Computed values

[r2SCAN] InY2 (#194), +1.2% strain applied along the [1-100] axis: average transverse strain = -0.439 %
[r2SCAN] LaGa2Sb (P4/mmm): D_calc = 6.867 g/cm^3, average distance from each atom to its closest neighbor = 3.231 Å, a = 4.635 Å, cell length c = 4.503 Å, mean distance d_avg of the 12 nearest atoms from the Ga site = 3.247 Å